formula, case, method, remark, ε(+2/0) − E_VBM (orthorhombic HfO₂) [eV]
V_O near the orthorhombic HfO₂(100)/amorphous SiO₂ interface, "layer: amorphous SiO₂, distance from interface 2: 3.3 Å, bonded atoms: 2 Si", TASK, one site in one model; the same calculation in HSE06 missed its lab check, 0.90